First-principles data

1. oxygen vacancy near the Al2O3/GaN(0001) interface, amorphous Al2O3 on GaN(000-1) (N face), interface no. 2, 1.1 Å from the interface into the Al2O3, site with 3 Al nearest neighbours: HISS (remark: one site in one model; shallow levels aren't counted; a nearby site is lower; a lower state of another sort isn't counted; the defect moves or rebonds away from this site; a lower structure may be missing) stable charge state at the VBM of GaN 2 e, most stable defect charge when the Fermi energy is at the bottom of the GaN conduction band 0.00 e
2. N vacancy with added 2 H near the interface of SiO2 on GaN(1-100), depth in GaN = 0.5 Å, relative to interface 1: HISS (remark: one site in one model; shallow levels aren't counted; the passivant doesn't stay bonded at the defect; the defect moves or rebonds away from this site; includes a wider rearrangement of the stack) stable charge state at the VBM of GaN 3 e, most stable defect charge when the Fermi energy is at the bottom of the GaN conduction band -1 e
3. Ga dangling bond (backed by three N) with Ge in place of the Ga near the interface of Al2SiO5 on GaN(0001), 0.8 Å deep in GaN, interface 1, Ga-face (0001) GaN/Al2SiO5: r2SCAN (remark: one site in one model; shallow levels aren't counted) stable charge state at the VBM of GaN 2 e, most stable defect charge when the Fermi energy is at the bottom of the GaN conduction band 0.00 e
4. N DB with two Si back bonds and one Ga back bond near the Si3N4/GaN interfaces on the polar faces, a-Si3N4/GaN(0001) Ga-face, interface 1, 1.1 Å into the a-Si3N4: HSE06 (remark: one site in one model; shallow levels aren't counted) stable charge state at the VBM of GaN 1 e, most stable defect charge when the Fermi energy is at the bottom of the GaN conduction band -1 e
5. an N vacancy near the interface of pseudomorphic Al0.25Ga0.75N on GaN(0001), 1.6 Å into the GaN from interface 1, the Ga face, (0001), of GaN against Al0.25Ga0.75N, at a site bonded to 4 Ga: HSE06 (remark: one site in one model; shallow levels aren't counted) stable charge state at the VBM of GaN 3 e, most stable defect charge when the Fermi energy is at the bottom of the GaN conduction band -1 e